DFT results

Formula; Space group; Theory; Remark; Result
Ag2 In1 Mg1; No. 225; r2SCAN + spin-orbit coupling; "not checked against measurements; the lattice has imaginary phonons at 295 K in one or more functionals"; "electron-phonon coupling strength λ 0.324; electron–phonon transport coupling parameter 0.334; Allen-Dynes logarithmic average phonon frequency 7.68 meV"
Rh2 Si2 Y1; No. 139; r²SCAN; not checked against measurements; "electron-phonon coupling strength λ 0.335; electron–phonon transport coupling parameter λ_tr for current along a 0.348; transport electron-phonon coupling strength λ_tr for current along c 0.331; Allen-Dynes logarithmic average phonon frequency 23.9 meV"
beta′-AgZn; Pm-3m; RPBE; not checked against measurements; "electron-phonon coupling strength λ 0.489; electron–phonon transport coupling parameter 0.522; Allen-Dynes logarithmic average phonon frequency 7.14 meV"
Ta2N (tantalum heminitride); No. 164; GGA-PBEsol; not checked against measurements; "electron-phonon coupling strength λ 0.485; electron–phonon transport coupling parameter λ_tr for current along a 0.530; transport electron-phonon coupling strength λ_tr for current along c 0.498; Allen-Dynes logarithmic average phonon frequency 21.4 meV"